{"formula": "amorphous In-Ga-Zn oxide (In:Ga:Zn = 2:1:3)", "case": "O atom (bonded to 3 In and 1 Zn at 1.91 to 2.22 Å), defect-free, quenched sample 4", "xc": "HSE06 on r²SCAN geometries", "remark": "such values missed their lab check; a learned potential made the glass", "quadrupole coupling C_Q of ¹⁷O [MHz]": 1.92}
{"formula": "prereaction complex for the ligand exchange TiH3Br(g) + SiH4(g) → TiH4(g) + SiH3Br(g)", "case": "singlet state", "xc": "ωB97X-D3(BJ)", "Ti-Br distance (bond that the reaction breaks) [Å]": 2.35, "Ti-Br Mayer bond order (bond that the reaction breaks)": 1.05, "Si-H distance (bond that the reaction breaks) [Å]": 1.55, "Si-H Mayer bond order (bond that the reaction breaks)": 0.70, "Ti-H distance (bond that the reaction forms) [Å]": 1.99, "Ti-H Mayer bond order (bond that the reaction forms)": 0.25}
{"formula": "hexagonal La2O3", "sg": "P-3m1, no. 164", "case": "Co on the La site, charge -2, spin 1, about C1 symmetry, nucleus: La with 7 O at 2.37 to 2.71 Å and 1 Co at 3.10 Å, 3.1 Å from the atom with the most spin", "xc": "r²SCAN on HSE06 geometries", "remark": "hardly checked against measurements for such a metal; the isotropic part lacks core polarization", "isotropic ¹³⁹La hyperfine coupling a [MHz]": -3.24, "axial ¹³⁹La hyperfine coupling b (A∥ = a + 2b) [MHz]": -0.45}
{"formula": "Ta5N6", "sg": "P63/mcm", "case": "Zr on Ta's site, the lowest of the inequivalent sites", "xc": "RPBE on r²SCAN geometries", "remark": "not checked against measurements", "solution energy (against bulk Zr and bulk Ta) [eV]": -1.66}
{"formula": "non-passivated (11-20) surface of 4H-SiC", "case": "surface C atom (bonded to 3 Si, and to C of the adsorbate; 0.1 Å above the adsorbate-free surface's top heavy atom) beside intact adsorbed acetylacetone (enol), surface coverage 0.93 nm⁻²", "xc": "PBEsol ΔSCF on r²SCAN+rVV10 geometries", "remark": "at best metastable, as a reacted form is lower", "core-level C 1s binding energy (from the vacuum level of the adsorbate-free surface, calibrated to one measured line) [eV]": 289.13, "core-level C 1s binding-energy shift (relative to the substrate's own line) [eV]": 1.02}
{"formula": "BH3* dissociation to BH2* + H* on (CH3)3CN/Mo(321) with 3.0 (CH3)3CN species/nm²", "case": "surface cell area 1.67 nm²", "xc": "harmonic transition-state theory on optB88-vdW//rev-vdW-DF2", "remark": "the same calculation in rev-vdW-DF2 missed its lab check on clean surfaces' barriers; the layer has a lower arrangement that the search missed; counts from the reactant's rearranged layer; the search may have missed a lower arrangement of the layer; any barrier to entering the layer is left out", "log10 of the reaction probability per collision from the gas (300 °C, if the layer doesn't block it)": 0.0}
{"formula": "cation-codoped polar orthorhombic ZrO2 containing Al (6.25% of cation sites) and W (3.12% of cation sites)", "case": "fully relaxed, one Zr29Al2WO64 SQS, uniform switching through the tetragonal P4_2/nmc structure", "xc": "r²SCAN+rVV10", "remark": "not checked against measurements; the tetragonal structure is distorted", "switching barrier [meV per formula unit]": 25.2, "energy of the reversed state relative to the start, with the dopants left in place [meV per formula unit]": 11.4, "spontaneous polarization (half the charge switched along c) [μC/cm²]": 43.9}
{"formula": "bare Co(0001)", "case": "ordered monolayer of the phosphonic acid C12H11O3P (R-PO(OH)2 → RPO3H* + ½ H2, R = biphenyl-4-yl), 3.81 molecules per nm², 2 per cell", "xc": "r²SCAN+rVV10 on rev-vdW-DF2 geometries", "remark": "not checked against measurements; uncertain by about 0.2 μB", "change in the ferromagnetic slab's spin moment on coating [μB per molecule]": 0.4}
{"formula": "reaction AlH(acac)* → AlH* + acac* on Al/Cu-terminated θ-CuAl2(101)", "case": "acac: acetylacetonate", "xc": "RPBE//rev-vdW-DF2", "remark": "this method puts whole depositions too far uphill", "reaction energy (each species adsorbed separately) [eV]": 0.19}
{"formula": "alpha-BeO", "case": "Sc on the Be site", "xc": "DD-RSH-CAM", "remark": "this method missed its lab check on levels", "emission width at 300 K (hole capture at charge 0) [eV]": 0.85}
{"formula": "aqueous-phase oxidation of SiH2-Si at its Si-Si bond (edge site, H-passivated Si10 cluster, (100) model) by H2O2 with F⁻", "case": "extra explicit H2O: 3, etchant: 1 M and preassociated, oxidation: multistep", "xc": "r²SCAN-D4/SMD//B3LYP-D4", "remark": "this method missed its lab check; the change with temperature is unreliable", "log10 of the Eyring rate per bond in s⁻¹ (80 °C, 1 mol/L of preassociated etchant)": 2.0}
{"formula": "otherwise H-passivated Ge(001)-2×1 surface", "case": "reaction AlCl3(g) → AlCl2* + Cl* (dissociative adsorption) at the two atoms of one dimer (bare Ge and bare Ge), 2.56 nm² surface cell", "xc": "r²SCAN+rVV10", "remark": "this method missed its lab check on barriers; no saddle was found", "activation barrier (from the adsorbed state) [eV]": 0.46}
{"formula": "amorphous InZnO_x (In/Zn = 2/1)", "case": "In atom (bonded to 5 O; 2.74 Å from the defect) at an O vacancy (charge 0; the missing O was bonded to 3 In and 1 Zn; nearest metals Zn at 1.8 Å, In at 1.8 Å, In at 2.5 Å, In at 2.7 Å and Zn at 3.8 Å)", "xc": "LAK on r²SCAN geometries", "remark": "such values missed their lab check, which had only other elements; a learned potential made the glass; the sign means little, as η is near 1", "quadrupole coupling C_Q of ¹¹⁵In [MHz]": 289}
{"formula": "amorphous GeSe2", "case": "one Cl2 molecule, at one cell's lowest site, centred 3.35 Å from the nearest atom of the undisturbed glass, closest contact Cl to Se 2.66 Å", "xc": "rev-vdW-DF2 on r²SCAN+rVV10 geometries", "remark": "not checked against measurements; a learned potential made the glass; for the intact gas, which may also react with the glass; the gas is partly an ion, which semilocal DFT favours", "solution energy (from the free gas, negative if bound) [eV]": -0.64}
{"formula": "H2O2 + TiF3(NH2) reaction yielding NH3 + TiF3(OOH) in water", "case": "1 mol dm⁻³ in pure water, undissociated forms, no explicit solvent", "xc": "ωB97M-V/SMD//B3LYP-D4", "remark": "checked against only a few measurements", "Gibbs energy of reaction at 25 °C [kJ/mol]": -51.8, "electronic energy of reaction [kJ/mol]": -63.2}
{"formula": "O_i near the SiO2/4H-SiC interface, polar (0001) and (000-1) faces", "case": "5.0 Å into the amorphous SiO2 from interface 2, the C face, (000-1), of 4H-SiC against SiO2, bonded to 2 Si at charge 0, bonded to 2 Si at charge -2, Fermi level at the VBM of 4H-SiC, against O2 molecules", "xc": "HSE06", "remark": "one site in one model; its depth differs with its charge; not checked against measurements", "formation energy (charge -1) [eV]": 3.40}
{"formula": "amorphous GaZnO_x (Ga/Zn = 5/1)", "case": "Zn atom (bonded to 4 O; 3.65 Å from the defect) at an O vacancy holding one H (charge +1; as H on metal; the missing O was bonded to 3 Ga; nearest metals Ga at 1.8 Å, Ga at 2.3 Å, Ga at 3.1 Å, Zn at 3.1 Å and Ga at 3.5 Å)", "xc": "HSE06 on r²SCAN geometries", "remark": "such values missed their lab check; a learned potential made the glass", "quadrupole coupling C_Q of ⁶⁷Zn [MHz]": 30.3}
{"formula": "bare α-Al2O3(1-102)", "case": "etch step *AlF2 + HF(g) → *AlF2-F + H (on 1 O), where F is shared with Al (HF splitting its H-F bond; once the site has reacted with 2 HF), 1.22 nm² cell", "xc": "rev-vdW-DF2//r²SCAN+rVV10", "remark": "not checked against measurements; a barrierless path may exist; a higher saddle may lie on the way; the saddle covers only a later part of the step", "activation barrier (from the start of the path) [eV]": 0.02, "transition-state energy (relative to the separated reactants) [eV]": -1.75, "overall barrier (largest rise from any state to a later one) [eV]": 0.02}
{"formula": "amorphous GaZnO_x (Ga/Zn = 1/1)", "case": "O atom (bonded to 1 Ga and 3 Zn; 3.53 Å from the defect) at interstitial H (charge -1; as a hydroxyl; nearest metals Zn at 2.4 Å, Ga at 2.4 Å, Zn at 2.4 Å, Zn at 2.6 Å and Ga at 3.2 Å)", "xc": "r2SCAN", "remark": "not checked against measurements; a learned potential made the glass; metals trap two of the electrons; includes a lasting rearrangement of the glass; without the cell's charged background, about 0.2 eV higher per unit of positive charge; with the core hole its sign may differ", "initial-state O 1s binding-energy shift (relative to its element's mean in the defect-free film) [eV]": -0.03, "initial-state O 1s binding-energy shift (relative to the same atom without the defect) [eV]": -0.37}
{"formula": "protonolysis reaction Pt(CH3)Cl(CO)2(g) + HCl(g) → PtCl2(CO)2(g) + CH4(g)", "xc": "ωB97X-D3(BJ)", "Pt-Cl distance (new bond in the first product) [Å]": 2.28, "Pt-Cl Mayer bond order (new bond in the first product)": 0.81, "Hirshfeld charge on the Pt in the first product [e]": 0.33, "H-C distance (new bond in the second product) [Å]": 1.10, "H-C Mayer bond order (new bond in the second product)": 1.00}
{"formula": "(Be, Si) co-doped layered hexagonal AlN with 8.33% Be and 8.33% Si on the cation sites, layers held flat", "case": "zero stress, one Al40Be4Si4N48 special quasirandom structure (SQS)", "xc": "r²SCAN+rVV10", "mean Bader charge of Al [e]": 2.53, "mean Bader charge of Be [e]": 1.75, "mean Bader charge of Si [e]": 3.17, "mean Bader charge of N [e]": -2.52}
{"formula": "ordered Mg0.125Zn0.875Se", "sg": "F-43m, no. 216", "case": "In on the Zn site, alloy with ordered site occupancy, 4b crystallographic site with 4 adjacent selenium atoms, 2.47 Å away on average", "xc": "HSE06", "remark": "a further charge may be stable; this method missed its lab check", "highest stable charge [e]": 1, "lowest stable charge [e]": 0.00}
{"formula": "wurtzite GaN co-doped with Mg (8.33% of cation sites) and Ti (8.33% of cation sites)", "case": "(0001) film, +2% biaxial strain, one Ga40Mg4Ti4N48 SQS, lowest-barrier unconstrained switching path found, 48 f.u.", "xc": "r2SCAN", "remark": "not checked against measurements", "switching barrier [meV per formula unit]": 88.4}
{"formula": "reaction TiCpCl3* → TiCpCl2* + Cl* on Si-terminated C54-TiSi2(111) precovered with 8.8 Cl per nm²", "case": "surface cell area 1.36 nm²", "xc": "harmonic transition-state theory on optB88-vdW//rev-vdW-DF2", "remark": "the same calculation in rev-vdW-DF2 missed its lab check on clean surfaces' barriers; the layer has a lower arrangement that the search missed; the surface itself rearranges; counts from the reactant's rearranged layer; the top may be too high, as its layer is in a higher form than the reactant's; the search may have missed a lower arrangement of the layer; may include a further rebuilding of the surface; no saddle, and the path may rise further; may be too fast, as any rise to the separated fragments isn't counted", "log10 of the reaction probability per collision from the gas (300 °C, if the layer doesn't block it)": -17.6}